First-principles data

- monoclinic HfO2 (P21/c, monoclinic), Ru(i) defect, charge +3, spin 1/2, about Ci symmetry, nucleus: Hf with 7 O at 2.03 to 2.22 Å, 3.83 Å from the atom with the most spin, mean of 2 alike: HSE06 (remark: hardly checked against measurements for such a metal; the isotropic part lacks core polarization) smallest-magnitude principal value of the ¹⁷⁷Hf hyperfine tensor 6.24 MHz, principal component of A(¹⁷⁷Hf) with the second-largest magnitude 6.38 MHz, principal component of A(¹⁷⁷Hf) with the largest absolute value 8.95 MHz